[r2SCAN+rVV10] bare Pt(111), O atom (in ClMoO2; bonded to Mo) of the adsorbed product of the step MoO2Cl2 → MoO2Cl* + Cl*, coverage 0.94 per nm² (remark: the program warned about the relaxation's electronic state; the product may have lower forms): bond length O-Mo = 1.68 Å, height above the adsorbate-free surface's top heavy atom = 3.0 Å
[r2SCAN+rVV10] clean bixbyite Y2O3(111) surface, O atom (in ClMoO2; bonded to Mo) of reacted MoO2Cl2 (split into ClMoO2 (on O and Y) and Cl (on Y)), surface coverage 0.52 nm⁻² (remark: other products may be lower): bond length O-Mo = 1.68 Å, height above the adsorbate-free surface's top heavy atom = 2.4 Å
[r2SCAN+rVV10] pristine Cu(111), O atom (in MoO2; bonded to Mo) of the adsorbed product of the step MoO2Cl* → MoO2* + Cl* (earlier: MoO2Cl2 dissociates at its bond to Cl), surface coverage 1.14 nm⁻² (remark: the product may have lower forms): bond length O-Mo = 1.69 Å, height above the adsorbate-free surface's top heavy atom = 3.4 Å
[r2SCAN+rVV10] a-HfO2 (6.7 F/nm²), O atom (in ClMoO2; bonded to Mo, and to Hf of the surface; one of 2 alike) of reacted MoO2Cl2 (split into ClMoO2 (on Hf and O) and Cl (on Hf)), surface coverage 0.84 nm⁻² (remark: one small patch, and a learned potential made the glass; the surface is metastable, as it has a lower form; other products may be lower): bond length O-Mo = 1.73 Å, bond length O-Hf (to the surface) = 2.27 Å, height above the adsorbate-free surface's top heavy atom = -1.6 Å
[r2SCAN+rVV10] pristine AlN(10-10), O atom (in ClMoO2; bonded to Mo, and to Al of the surface) of the adsorbed product of the step MoO2Cl2 → MoO2Cl* + Cl*, surface coverage 1.08 nm⁻² (remark: the product may have lower forms): bond length O-Mo = 1.83 Å, bond length O-Al (to the surface) = 1.76 Å, height above the adsorbate-free surface's top heavy atom = 1.7 Å
[r2SCAN+rVV10] bare, unpassivated (101) surface of the anatase polymorph of TiO2, O atom (in MoO2; bonded to Mo, and to Ti of the surface) of the adsorbed product of the step MoO2Cl* → MoO2* + Cl* (earlier: MoO2Cl2 dissociates at its bond to Cl), surface coverage 0.86 nm⁻² (remark: the product may have lower forms): bond length O-Mo = 1.80 Å, bond length O-Ti (to the surface) = 1.99 Å, height above the adsorbate-free surface's top heavy atom = 1.2 Å
[r2SCAN+rVV10] adsorbate-free wurtzite-type ZnO(10-10), surface O atom (bonded to Mo of the adsorbate; 2.7 Å above the adsorbate-free surface's top heavy atom) beside the adsorbed product of the step MoO2Cl* → MoO2* + Cl* (earlier: MoO2Cl2 dissociates at its bond to Cl), surface coverage 0.75 nm⁻² (remark: the product may have lower forms): bond length O-Mo (to the adsorbate) = 1.68 Å
[r2SCAN+rVV10] clean β-Ga2O3(010) surface, O atom (in ClMoO2; bonded to Mo, and to Ga of the surface) of the adsorbed product of the step MoO2Cl2 → MoO2Cl* + Cl*, surface coverage 0.73 nm⁻² (remark: the surface is metastable, as it has a lower form; the product may have lower forms): bond length O-Mo = 1.78 Å, bond length O-Ga (to the surface) = 1.89 Å, height above the adsorbate-free surface's top heavy atom = 1.4 Å
[r2SCAN+rVV10] (NH2 + H)/Si(100)-(2×1) (one pair per dimer, all NH2 on one side of the row), O atom (in ClMoO2; bonded to Mo; one of 2 alike) of the adsorbed product of the step N-H* + MoO2Cl2 → N-MoO2Cl* + HCl, surface coverage 0.85 nm⁻² (remark: the product may have lower forms): bond length O-Mo = 1.70 Å, height above the adsorbate-free surface's top heavy atom = 0.0 Å
[r2SCAN+rVV10] pristine Al(111), O atom (in ClMoO2; bonded to Mo, and to Al of the surface; one of 2 alike) of the adsorbed product of the step MoO2Cl2 → MoO2Cl* + Cl*, surface coverage 0.91 nm⁻² (remark: not fully relaxed in its magnetic state; the product may have lower forms): bond length O-Mo = 1.83 Å, bond length O-Al (to the surface) = 1.82 Å, height above the adsorbate-free surface's top heavy atom = 2.0 Å
[r2SCAN+rVV10] (NH2 + H)/GaN(10-10) (one Ga-NH2 bond per top Ga, one N-H bond per top N), O atom (in ClMoO2; bonded to Mo) of the adsorbed product of the step N-H* + MoO2Cl2 → N-MoO2Cl* + HCl, surface coverage 1.01 nm⁻² (remark: the product may have lower forms): bond length O-Mo = 1.69 Å, height above the adsorbate-free surface's top heavy atom = 2.7 Å
[r2SCAN+rVV10] bare monoclinic ZrO2(-111), O atom (in ClMoO2; bonded to Mo, and to Zr of the surface; one of 2 alike) of the adsorbed product of the step MoO2Cl2 → MoO2Cl* + Cl*, coverage 0.75 per nm² (remark: the product may have lower forms): bond length O-Mo = 1.76 Å, bond length O-Zr (to the surface) = 2.33 Å, height above the adsorbate-free surface's top heavy atom = 0.7 Å
[r2SCAN+rVV10] amorphous Al2O3 with 7.2 F per nm², surface O atom (bonded to Mo of the adsorbate; 1.6 Å above the adsorbate-free surface's top heavy atom) beside reacted MoF6 (turned into F6MoO (with O from the slab, on Al)), coverage 0.90 per nm² (remark: one small patch, and a learned potential made the glass; the surface is metastable, as it has a lower form; other products may be lower): bond length O-Mo (to the adsorbate) = 1.64 Å
[r2SCAN+rVV10] pristine RuAl(110), O atom (in Cl2MoO2; bonded to Mo, and to Al of the surface) of reacted MoO2Cl2 (split into Cl2MoO (on Al and Ru) and O (on Al and Ru)), surface coverage 1.00 nm⁻² (remark: other products may be lower): bond length O-Mo = 1.80 Å, bond length O-Al (to the surface) = 1.92 Å, height above the adsorbate-free surface's top heavy atom = 1.8 Å